Formula, Space group, Functional, Remark, net spin moment [μ_B/atom]
Mg2InO2(BO3), "Cmc21, No. 36", r2SCAN, -, 0.0
Cs2U3Ge2O13, R-3m, r²SCAN+U, the magnetic order is undecided, 0.1
Nb5Ni4P4, "I4/m, No. 87", r2SCAN, -, 0.0
SrRhAl2, "Cmcm, No. 63", PBE, -, 0.0
Ti3MnRh2Si3, "Amm2, No. 38", r2SCAN, -, 0.1
LaIr2P2, "C2, No. 5", PBE, -, 0.0
Li2Ag2O3, "I-4m2, No. 119", r2SCAN, -, 0.0
CsAuSe, "Cmcm, No. 63", r²SCAN+rVV10, -, 0.0
LuO(OH), Pmn21, r²SCAN+rVV10, -, 0.0
Li3BiS3, "R-3, No. 148", r2SCAN, -, 0.0
Ta4C3Sb2, P-3m1, r²SCAN+rVV10, -, 0.0
AgPdF3, Imma, r2SCAN, -, 0.0
Ca2PbHfO6, "P21/c, No. 14", r²SCAN+rVV10, -, 0.0
Ti3NiGa2, P-6m2, r2SCAN, -, 0.6
KMg4P3, "R-3m, No. 166", LAK, -, 0.0
Lu2ReB6, "Pmma, No. 51", r2SCAN, -, 0.0
Ba3AsTe, "Fddd, No. 70", r2SCAN, -, 0.2
KSr2CoO4, "C2/c, No. 15", r²SCAN+U, -, 0.5
V4O7, "R3m, No. 160", PBE, -, 0.5
NaTl2RhF6, Fm-3m, r2SCAN, -, 0.0
NbO2, "Pbca, No. 61", r2SCAN, -, 0.0
NbCoSn half-Heusler, -, PBE, -, 0.0
CsKMnFe4O9, "Cmcm, No. 63", r²SCAN+U, -, 0.0
Na3LiGe2O6, P1, r2SCAN, -, 0.0